DFT results

crystal & symmetry & functional & mean Bader basin volume V_Bader of Pd [Å³] & mean Bader basin volume V_Bader of Ag [Å³] & mean Bader basin volume V_Bader of Au [Å³] \\
\hline
PdAgAu6 & P4/mmm & r2SCAN meta-GGA & 15.5 & 15.0 & 17.8 \\